crystal, space group, case, theory, remark, result
Ge2Si, Fm-3m, -, r2SCAN, -, electronic density of states near the Fermi level (within about 0.2 eV) 0.463 states/eV per atom; Fermi-surface average of vF 12.71 10⁵ m/s; elastic modulus C11 61.99 GPa; elastic modulus C12 65.47 GPa; elastic modulus C44 -6.71 GPa
IrAgCuIn intermetallic, #47, -, vdW-DF-C09, -, electronic density of states near the Fermi level (within about 0.2 eV) 0.279 states/eV per atom; Fermi-surface average of vF 6.756 10⁵ m/s
AlP, P-6m2, -, WC, -, electronic density of states near the Fermi level (within about 0.2 eV) 0.298 states/eV per atom; Fermi-surface average of vF 11.80 10⁵ m/s
Ag2CuSn, Pmm2, +2% biaxial strain in the (001) plane, r2SCAN, "doubtful: the k-mesh, or the interpolation on it, may be too coarse", electronic density of states near the Fermi level (within about 0.2 eV) 0.250 states/eV per atom
Co2PdNiGe4 (cobalt palladium nickel germanide), #6, ε_biax = -0.75% in the (001) plane, PBE, -, electronic density of states near the Fermi level (within about 0.2 eV) 0.414 states/eV per atom; E_strained − E_unstrained 1.129 meV per atom; mean in-plane stress (negative in compression) -1.649 GPa
Mg2Dy intermetallic, #194, -, PBEsol, -, electronic density of states near the Fermi level (within about 0.2 eV) 2.591 states/eV per atom; spin polarization ratio near the Fermi energy -70.02 %; largest local magnetic moment (spin contribution) 4.630 μ_B
TiSe2 (titanium selenide), -, "atomically thin sheet, in the unit cell of TaSe2", WC, -, electronic density of states near the Fermi level (within about 0.2 eV) 0.296 states/eV per atom
WReS4 (tungsten rhenium sulfide), #187, -, LDA, -, electronic density of states near the Fermi level (within about 0.2 eV) 0.631 states/eV per atom
δ′-NNb, -, -, TPSS, -, electronic density of states near the Fermi level (within about 0.2 eV) 0.188 states/eV per atom; Fermi-surface average of vF 4.722 10⁵ m/s
ZrSnTe4, P-3m1, -0.5% biaxial strain in the (0001) plane, rVV10, -, electronic density of states near the Fermi level (within about 0.2 eV) 0.412 states/eV per atom
ordered CdSe0.5Te0.5, #166, under +1.5% shear between [1-100] and [0001], r2SCAN, -, electronic density of states near the Fermi level (within about 0.2 eV) 0.224 states/eV per atom; Fermi-surface average of vF 4.137 10⁵ m/s; E_strained − E_unstrained 0.560 meV per atom; shear component of the stress tensor 0.462 GPa
Li5InP, P4/mmm, on the lattice of Pd5InP, r2SCAN, -, electronic density of states near the Fermi level (within about 0.2 eV) 0.466 states/eV per atom
TiNbN2 (titanium niobium nitride), #187, -, LDA, -, electronic density of states near the Fermi level (within about 0.2 eV) 0.630 states/eV per atom; Fermi-surface average of vF 2.456 10⁵ m/s; largest local magnetic moment (spin contribution) 0.000 μ_B
Mg3Ag4In intermetallic, #166, "(0001) biaxial strain, ε∥ = +1%, ε⊥ = 0", r2SCAN, -, electronic density of states near the Fermi level (within about 0.2 eV) 0.243 states/eV per atom; E_strained − E_unstrained 2.118 meV per atom; mean in-plane stress (negative in compression) 1.805 GPa
Nb2Cd3Bi4 intermetallic, #215, -, r2SCAN, -, electronic density of states near the Fermi level (within about 0.2 eV) 0.786 states/eV per atom
Br2P2PtZr, #6, -, r2SCAN+rVV10, doubtful, electronic density of states near the Fermi level (within about 0.2 eV) 0.330 states/eV per atom